MnSn₂ (I4/mcm); r²SCAN with spin–orbit coupling; m_L(Mn) with spins along the c direction: 0.020 Bohr magnetons; m_orb(Mn) for M ∥ a: 0.024 Bohr magnetons
Mn₂GaB₂ (Cmmm); r²SCAN with spin–orbit coupling; orbital magnetic moment of manganese with spins along the b axis: 0.007 Bohr magnetons; m_orb(Mn) for M ∥ a: 0.008 Bohr magnetons
MnGeO₄ (Cmmm); r²SCAN with spin–orbit coupling; m_L(Mn) with spins along the c direction: -0.015 Bohr magnetons; orbital magnetic moment of manganese with spins along the b axis: -0.016 Bohr magnetons
Ca₅MnO₆ (C2/m); r²SCAN with spin–orbit coupling; orbital magnetic moment of manganese with spins along the b axis: 0.003 Bohr magnetons; Mn orbital magnetic moment (spin quantization axis along [1 0 0.01]): 0.003 Bohr magnetons
TiFeRhPt (I4̄m2); r²SCAN with spin–orbit coupling; m_L(Fe) with spins along the c direction: 0.060 Bohr magnetons; m_L(Rh) with spins along the c direction: 0.013 Bohr magnetons; m_orb(Ti) for M ∥ a: -0.014 Bohr magnetons; m_orb(Fe) for M ∥ a: 0.057 Bohr magnetons
Ni6IrPd (P4/mmm); r²SCAN with spin–orbit coupling; m_L(Ir) with spins along the c direction: 0.176 Bohr magnetons; m_L(Pd) with spins along the c direction: 0.027 Bohr magnetons; m_orb(Ir) for M ∥ a: 0.168 Bohr magnetons; m_orb(Pd) for M ∥ a: 0.020 Bohr magnetons
Hf₂CoP₂ (P6₃/mmc); r²SCAN with spin–orbit coupling; m_orb(Co) for M ∥ a: 0.068 Bohr magnetons
Mn₂RuZnN (P4/mmm); r²SCAN with spin–orbit coupling; m_L(Mn) with spins along the c direction: 0.017 Bohr magnetons; m_orb(Mn) for M ∥ a: 0.015 Bohr magnetons
Pb2MnTeO6 (Fm-3m); r²SCAN with spin–orbit coupling; m_L(Mn) with spins along the c direction: 0.003 Bohr magnetons; m_orb(Mn) for M ∥ a: 0.003 Bohr magnetons
MoCrNi₆ (Fmmm); r²SCAN with spin–orbit coupling; m_orb(Cr) for M ∥ a: 0.014 Bohr magnetons; m_L(Mo) with spins along the c direction: 0.000 Bohr magnetons; m_L(Cr) with spins along the c direction: -0.006 Bohr magnetons
MgCrNi₆ (P4/mmm); r²SCAN with spin–orbit coupling; m_L(Cr) with spins along the c direction: 0.003 Bohr magnetons; m_orb(Cr) for M ∥ a: -0.002 Bohr magnetons
GdSc(BO₃)₂ (R3̄); r²SCAN with spin–orbit coupling; m_L(Gd) with spins along the c direction: 0.016 Bohr magnetons; m_orb(Gd) for M ∥ a: 0.017 Bohr magnetons
CaFe₃Si₂ (P6₃/mmc); r²SCAN with spin–orbit coupling; m_L(Ca) with spins along the c direction: 0.000 Bohr magnetons; m_L(Si) with spins along the c direction: -0.002 Bohr magnetons; m_orb(Ca) for M ∥ a: -0.003 Bohr magnetons; m_orb(Si) for M ∥ a: 0.000 Bohr magnetons
CrSbS4 (C2/m); r²SCAN with spin–orbit coupling; orbital magnetic moment of chromium with spins along the b axis: -0.018 Bohr magnetons; Cr orbital magnetic moment (spin quantization axis along [−0.45 0 1]): -0.020 Bohr magnetons
CoNiZnAl (P4mm); r²SCAN with spin–orbit coupling; m_L(Co) with spins along the c direction: 0.045 Bohr magnetons; m_orb(Co) for M ∥ a: 0.046 Bohr magnetons
Mo₂Cr₃C₂ (C2/m); r²SCAN with spin–orbit coupling; Mo orbital magnetic moment (spin quantization axis along [1 0 −0.92]): 0.000 Bohr magnetons
CoRhAl₂ (P4/mmm); r²SCAN with spin–orbit coupling; m_L(Co) with spins along the c direction: 0.039 Bohr magnetons; m_orb(Co) for M ∥ a: 0.036 Bohr magnetons
Mn₆CoRu (Cmmm); r²SCAN with spin–orbit coupling; m_orb(Ru) for M ∥ a: 0.005 Bohr magnetons; orbital magnetic moment of ruthenium with spins along the b axis: 0.000 Bohr magnetons
CrRh2Pt (I-4m2); r²SCAN with spin–orbit coupling; m_L(Cr) with spins along the c direction: 0.021 Bohr magnetons; m_orb(Cr) for M ∥ a: 0.028 Bohr magnetons
Co₂Ni₂Pt (C2/m); r²SCAN with spin–orbit coupling; orbital magnetic moment of nickel with spins along the b axis: 0.038 Bohr magnetons; orbital magnetic moment of platinum with spins along the b axis: 0.107 Bohr magnetons; Ni orbital magnetic moment (spin quantization axis along [0.53 0 1]): 0.031 Bohr magnetons
FeIr₅ (P2/m); r²SCAN with spin–orbit coupling; Fe orbital moment for magnetization along [3 0 1̄]: 0.116 Bohr magnetons; Fe orbital moment for magnetization along [203]: 0.078 Bohr magnetons
K₂RuBr₄Cl₂ (C2/m); r²SCAN with spin–orbit coupling; Ru orbital magnetic moment (spin quantization axis along [−0.17 0 1]): 0.160 Bohr magnetons; Cl orbital magnetic moment (spin quantization axis along [−0.17 0 1]): 0.007 Bohr magnetons; orbital magnetic moment of ruthenium with spins along the b axis: 0.153 Bohr magnetons; orbital magnetic moment of chlorine with spins along the b axis: 0.007 Bohr magnetons
YFe10Si2 (Immm); r²SCAN with spin–orbit coupling; m_L(Y) with spins along the c direction: -0.009 Bohr magnetons; m_L(Si) with spins along the c direction: -0.002 Bohr magnetons; m_orb(Y) for M ∥ a: -0.011 Bohr magnetons; m_orb(Si) for M ∥ a: -0.003 Bohr magnetons
Cs₃CrF₇ (Pbam); r²SCAN with spin–orbit coupling; m_L(Cr) with spins along the c direction: -0.041 Bohr magnetons; m_orb(Cr) for M ∥ a: -0.039 Bohr magnetons